DFT results

1. MgCd2Zn3Te6 (Pmm2), neutral missing Te atom (site 4 of 6), relative to the pure elements, supercell of 24 atoms: PET-OMat-S (machine-learned potential) formation energy 2.90 eV
2. SrI4 (P-1), neutral missing Sr atom, Sr-rich case, periodic cell with 30 atoms: r2SCAN meta-GGA (remark: doubtful: it includes the strain energy of another functional's geometry) formation energy 7.21 eV
3. ScRuNiSi2 (I-4m2), neutral Si antisite on the Ni site, relative to the pure elements, supercell of 25 atoms: GGA-PBEsol formation energy 1.25 eV
4. Ba3ScTa2O9 (P-3m1), neutral O self-interstitial, relative to the pure elements, supercell of 30 atoms: WC (remark: doubtful: it includes the strain energy of another functional's geometry) formation energy -1.02 eV
5. Cs2BiCl5 (I4mm), neutral missing Cs atom, relative to the pure elements, supercell of 32 atoms: MACE-MPA-0 (machine-learned potential) formation energy 3.68 eV
6. Ba3MgTaNbO9 (P3m1), neutral Nb self-interstitial, relative to the pure elements, supercell of 30 atoms: r2SCAN+D3(BJ) (remark: doubtful: it includes the strain energy of another functional's geometry) formation energy 6.74 eV
7. YZr11 (P6/mmm), neutral missing Zr atom (next to 12 Zr), Zr-rich case, periodic cell with 36 atoms: DFT-LDA (remark: doubtful: it includes the strain energy of another functional's geometry) formation energy 1.69 eV
8. KCr5S8 (C2/m), neutral missing S atom (site 2 of 4), relative to the pure elements, supercell of 28 atoms: GGA-PBEsol (remark: not the ground state) formation energy 3.22 eV
9. MgGa12 (Im-3), neutral interstitial H atom, Mg-rich case, periodic cell with 26 atoms: GGA-PBEsol formation energy 0.70 eV
10. PuWC2 (Pnma), neutral Pu vacancy, 32-atom cell, from the pure elements: GGA-PBEsol formation energy 6.11 eV
11. V2MoRu (P4/mmm), neutral vanadium antisite on the Ru site, relative to the pure elements, supercell of 32 atoms: WC (remark: doubtful: it includes the strain energy of another functional's geometry) formation energy 0.30 eV
12. SiS, neutral S antisite on the Si site in a sheet, Si-rich case, periodic cell with 48 atoms: MACE-MPA-0 (machine-learned potential) formation energy 2.94 eV
13. Y8C4Bi (C2/m), neutral missing Y atom (site 2 of 4), relative to the pure elements, supercell of 26 atoms: GGA-PBEsol formation energy 3.06 eV
14. TaMo2Se2Te4 (P3m1), neutral missing Te atom (site 4 of 4), relative to the pure elements, supercell of 36 atoms: optB88-vdW (remark: doubtful: it includes the strain energy of another functional's geometry) formation energy 2.30 eV
15. Y2ZnAl (P4/mmm), neutral missing Y atom, relative to the pure elements, supercell of 32 atoms: HSE06 hybrid DFT (remark: doubtful: it includes the strain energy of another functional's geometry) formation energy 2.53 eV
16. CsNa2H3 (Immm), neutral missing H atom (4-fold site), relative to the pure elements, supercell of 30 atoms: GGA-PBEsol formation energy 0.97 eV